| compound | space group | case | method | electron effective mass m* [m_0] | observed |
|---|---|---|---|---|---|
| DyNaO2 | C2/c, No. 15 | - | r²SCAN+rVV10 | 0.67 | - |
| BeSiN2 | P41212 | - | r²SCAN | 0.50 | - |
| Ga2Ge2O7 | P2/m | - | HSE06 with spin-orbit coupling where it matters, over all directions | 0.29 | - |
| BaMg2CdGa2Ge2O10F2 | C2 | carriers: electrons | HSE06 with spin-orbit coupling where it matters, over all directions | 0.41 | - |
| Al9Cu3Ga2O18 | P-1, No. 2 | - | r²SCAN, without spin-orbit coupling, over all directions | 0.49 | - |
| Ca3Ga4O9 | Cmm2, No. 35 | - | r²SCAN | 0.39 | - |
| Be2Ga5P5Se2 | Imm2, No. 44 | - | r²SCAN, without spin-orbit coupling, over all directions | 0.45 | - |
| ZnO | F-43m | - | r²SCAN+rVV10, without spin-orbit coupling, over all directions | 0.19 | ZnO (P63mc): electron mass 0.28 m_e (density-of-states) |
| AgGaO5ScY | P31m, No. 157 | - | r²SCAN, without spin-orbit coupling, over all directions | 0.50 | - |
| Ga4O9Sb2 | Pbam, No. 55 | carriers: electrons | HSE06 with spin-orbit coupling where it matters, over all directions | 0.68 | - |
| BaO2Zn | P3_121, No. 152 | - | HSE06 with spin-orbit coupling where it matters, over all directions | 0.40 | - |
| GeO6Si2 | Pnma, No. 62 | - | r²SCAN+rVV10, without spin-orbit coupling, over all directions | 0.57 | - |
| BaClFGa2Ge2Mg3O10 | P2_1, No. 4 | carriers: electrons | HSE06 with spin-orbit coupling where it matters, over all directions | 0.40 | - |
| As2S9 | C222_1, No. 20 | - | r²SCAN+rVV10, without spin-orbit coupling, over all directions | 0.96 | - |
| orthorhombic S2Si | - | - | r²SCAN+rVV10, without spin-orbit coupling, over all directions | 0.91 | - |
| BiAlO3 | R-3 | - | r²SCAN | 0.99 | - |
| Be2GaPN4 | Pmn21 | - | HSE06 with spin-orbit coupling where it matters, over all directions | 0.40 | - |
| AlGa3N4 | Cmc2_1, No. 36 | - | r²SCAN, without spin-orbit coupling, over all directions | 0.24 | - |
| BiO36Pb17Ti6 | Cm, No. 8 | - | r²SCAN+rVV10, without spin-orbit coupling, over all directions | 4.36 | - |